Ga3InLa4 (#166), (11-20)-oriented surface, 8.0 Å film | HSE06 (remark: doubtful: the cell's symmetry or starting geometry may have kept it from a lower structure) | density of electronic states g(E) within roughly 0.2 eV on either side of the Fermi level: 0.918 states/eV per atom
Br10NiY6 (#2), (010)-oriented surface, 8.1 Å film | HSE06 | computed energy gap: 1.19 eV
Zn8S3Te5 (Pm), neutral S vacancy (site 3 of 3), 32-atom cell, from the pure elements | LDA (remark: doubtful: it includes the strain energy of another functional's geometry) | E_form: 4.06 eV
Ca2Zn3 (Immm), Al substituting for Zn (site 1 of 2), 16.7% Al | HSE06 | density of electronic states g(E) within roughly 0.4 eV on either side of the Fermi level: 0.396 states/eV per atom
vacancy-ordered double perovskite rubidium hafnium chloride (#225), Sc replacing Hf, 1 in 4 | BLYP | computed widest band gap in the vicinity of the Fermi level: 3.851 eV | computed energy gap between occupied and unoccupied states: 0.000 eV
Br3Hg2Te (#14), neutral Hg vacancy (4-fold site), 24-atom cell, from the pure elements | TM (remark: doubtful: it includes the strain energy of another functional's geometry) | E_form: 1.57 eV
CuNi2Ru2 (#139), (110)-oriented surface, 5.5 Å film | BEEF-vdW | electron work function: 5.01 eV
Mn2NbTa3, slab model of the (110) surface, about 9 Å thick ({110} on the underlying cubic axes) | PBEsol | a-axis lattice constant: 4.360 angstrom | lattice constant b: 9.556 angstrom | mean nearest-neighbour distance: 2.568 angstrom | out-of-plane distance between the outermost atoms: 6.770 angstrom
AsCaFRh (#129), (101)-oriented surface, 10.8 Å film | SOGGA | computed energy gap: 0.00 eV
Cd5S3Se2 (#5), neutral Cd vacancy (site 3 of 3), 30-atom cell | r2SCAN (remark: doubtful: the moment doesn't fit the electron count, so bands are partly filled on this k-mesh) | M_tot per cell: 1.763 Bohr magnetons | largest atomic spin magnetic moment: 0.336 Bohr magnetons
Ge2O8SiSn (#65), neutral Sn-on-Ge antisite, 24-atom cell, from the pure elements | r2SCAN (remark: doubtful) | E_form: 0.50 eV
1T-ZrTe2 (P-3m1), Re substituting for Zr, 1 in 9 | LDA (remark: doubtful: it includes the strain energy of another functional's geometry) | energy of substitution: 4.22 eV
Ga15Al9Se12P2S10 (Cm), far pair | r²SCAN+D3(BJ) | pair interaction energy E_int (negative values indicate attraction): -0.240 eV
Ag5Se6Sn (#12), (010)-oriented surface, 17.3 Å film | r2SCAN | surface energy γ: 0.49 J m⁻²
Pt3Al (I4/mcm), Co substituting for Al, 1 in 8 | HSE06 | energy of substitution: 2.62 eV
C4Mo3Ta3 (#99) | r²SCAN+SOC | density of electronic states g(E) within roughly 0.2 eV on either side of the Fermi level: 0.493 states/eV per atom